Calculated properties

Crystal; Symmetry; Method; Formation energy [eV/atom]
La₂FeAl; Cm; r2SCAN; 0.0